{"formula": "B_C–H complex near the interface between SiO2 and the polar faces of 4H-SiC", "case": "in the 4H-SiC, 6.4 Å away from interface 1 with SiO2, Si face (0001)", "xc": "HISS", "remark": "one site in one model; the passivant doesn't stay bonded at the defect; the same calculation in HSE06 missed its lab check", "position of the 0/-2 charge transition level relative to the valence-band maximum of 4H-SiC [eV]": 3.19}